## amorphous SiO2 with 4.1 OH per nm², Mo(C6H6)2 adsorbed on a full inhibitor layer of bis(dimethylamino)dimethylsilane (bound by SiMe2(NMe2)2 + H* → SiC4H12N* + C2H7N; 2.1 per nm²), 1.45 nm² cell, gas at 10 Pa
transition-state theory on optB88-vdW//r²SCAN+rVV10 results
remark: not checked against measurements; a structure isn't fully relaxed; one patch of a glass that a learned potential made; the slab has a lower form; with estimated vibrations
log10(equilibrium coverage) of the molecularly adsorbed species at 250 °C, as a fraction of sites and with reactions neglected: -3.7